First-principles data

Crystal; System; Method; Remark; Result
α-cristobalite SiO2(101) with 4.9 × 10¹⁴ Si-CH3 cm⁻²; etch step (*O)3Si(CH3) + HF(g) + NH3(g) → (*O)3SiF + CH4(g) + NH3(g) (HF replacing CH3, with NH3 as the proton's relay), 1.63 nm² supercell; HSE06-D3(BJ)//r²SCAN+rVV10 with a ωB97M-V cluster correction; not checked against measurements; "E_coads (both molecules before reaction, negative when bound) -0.87 eV; ΔE_rxn with reactants and products at infinite separation -1.56 eV; energy of reaction from infinitely separated reactants to surface-bound products prior to desorption -1.96 eV; energy required to desorb both gaseous products 0.40 eV"
amorphous Si3N4 with 4.3 NH2 and 4.3 NH per nm²; "etch step (*N)Si(OH)3 + H2O(g) + H2O(g) → *NH + H2O(g) + Si(OH)4(g) (H2O breaking the last Si-N back bond, with a second H2O as the proton's relay; once the site has reacted with 2 H2O), at the Si that starts bonded to O at 1.63, O at 1.64, O at 1.64 and N at 1.71 Å, whose 1.71 Å bond breaks, 1.16 nm² cell"; r²SCAN+rVV10; "not checked against measurements; one patch of a glass that a learned potential made; one site of one small amorphous model; the surface is metastable, as it has a lower form"; E_coads (both molecules before reaction, negative when bound) -1.33 eV